DFT results

Within DFT (PBE), SiSn [Pmma] is found to have a V/N of 27.7 Å^3/atom.
VMoC<sub>2</sub> [P-3m1] was studied in DFT-LDA, where its V/N equals 9.5 Å^3/atom.
PdAu [P4/nmm] was studied in EAM (force field), where its V/N equals 15.9 Å^3/atom.
Hg<sub>2</sub>SSe [R3m] was studied in DFT (PBEsol) (remark: doubtful), where its mean nearest-neighbour distance equals 2.575 Å and its c equals 20.88 Å.